Calculated properties

r2SCAN meta-GGA run on Ca1 Ga3 La5 (space group P6_3/mcm, No. 193) finished: number of electrons in occupied 5d states per La atom = 2.3, occupied La 5d band centre relative to EF = -1.41 eV, number of electrons in occupied 4f states per La atom = 0.1, occupied La 4f band centre relative to EF = -0.88 eV, number of electrons in occupied 4s states per Ga atom = 1.2, occupied Ga 4s band centre relative to EF = -5.75 eV
r2SCAN meta-GGA run on Y3AuC2 (space group P63/mmc) finished: mean Bader basin volume V_Bader of Y = 14.8 Å3, mean Bader basin volume V_Bader of Au = 31.3 Å3, mean Bader basin volume V_Bader of C = 20.4 Å3
r2SCAN+U shifted to the HSE06 gap run on Li8 Mn1 O6 (space group R-3, No. 148) finished: long-wavelength index of refraction = 1.90, electronic dielectric constant = 3.60, n(589 nm) = 1.96, birefringence Δn at long wavelengths = 0.029, birefringence Δn at 589 nm = 0.034, Abbe's number = 20
r2SCAN meta-GGA run on Mn1 Mo5 Rh6 (space group Cmmm, No. 65) finished: number of electrons in occupied 4d states per Mo atom = 5.1, occupied Mo 4d band centre relative to EF = -2.80 eV, number of electrons in occupied 3d states per Mn atom = 5.5, occupied Mn 3d band centre relative to EF = -2.80 eV, number of electrons in occupied 4d states per Rh atom = 8.2, occupied Rh 4d band centre relative to EF = -3.14 eV
r2SCAN meta-GGA run on O8 P2 Ra1 Ti1 (space group C2/m, No. 12) finished: electron effective mass = 3.00 m_e
r2SCAN meta-GGA run on Mo4 Nb4 V3 (space group C2/m, No. 12) finished: (ρλ)_max (worst transport axis) = 8.49 ×10⁻¹⁶ Ω m²
r2SCAN meta-GGA run on ThRhSn (space group P-62m) finished: mean Bader basin volume V_Bader of Th = 22.5 Å3, mean Bader basin volume V_Bader of Rh = 22.4 Å3, mean Bader basin volume V_Bader of Sn = 22.8 Å3
r2SCAN meta-GGA run on κ-Hf9Mo4As finished: number of electrons in occupied 5d states per Hf atom = 3.0, occupied Hf 5d band centre relative to EF = -1.85 eV, number of electrons in occupied 4d states per Mo atom = 5.3, occupied Mo 4d band centre relative to EF = -2.18 eV, number of electrons in occupied 4s states per As atom = 1.5, occupied As 4s band centre relative to EF = -12.44 eV
r2SCAN meta-GGA run on Al1 Pd4 Y1 Zn2 (space group R-3m, No. 166) finished: reflectance at 450 nm = 40 %, reflectance at 550 nm = 57 %, reflectance at 633 nm = 68 %, reflectance at 650 nm = 69 %
r2SCAN meta-GGA run on SrAg2In2 (space group I4/mmm) finished: width of the hyperbolic region = 0.00 eV, mean imaginary part of the interband dielectric function from 800 to 2500 nm = 29
r2SCAN meta-GGA run on Au2 La1 Rh1 (space group C2/c, No. 15) finished: ε2^inter(0.5 eV) = 44, ε2^inter(0.75 eV) = 35, ε2^inter(1 eV) = 28, ε2^inter(1.25 eV) = 23, ε2^inter(1.5 eV) = 21, ε2^inter(2 eV) = 17
r2SCAN meta-GGA run on SrCa3 (space group Imm2) finished: magnetic moment at the Sr site = -0.04 μB
r2SCAN + spin-orbit coupling run on Au1 In1 Te2 (space group Pccm, No. 49) finished: valence-band spin splitting Δv = 0.00 meV, spin-splitting parameter α of the valence band = 0.00 eV Å, conduction-electron spin splitting = 0.00 meV, spin-splitting coefficient αCB = 0.00 eV Å
r2SCAN+rVV10 run on CuTe (copper monotelluride) (space group P-3m1, No. 164) finished: average QTAIM charge of Cu = 0.16 e, average QTAIM charge of Te = -0.16 e
r2SCAN meta-GGA run on Ir1 Zn7 (space group Fm-3m, No. 225) finished: unscreened Drude ħω_p = 6.43 eV, position of the lowest plasmon resonance = 13.78 eV, Q_LSP (−ε′/ε″) at 633 nm = 0.34, total solar absorptance of an opaque surface = 34 %, daylight transmission at 10 nm thickness = 23 %, mean imaginary part of the interband dielectric function from 800 to 2500 nm = 29
r2SCAN meta-GGA run on Cu1 Sc3 Te2 Y3 (space group P-62m, No. 189) finished: magnetic moment per atom = 0.0 μB per atom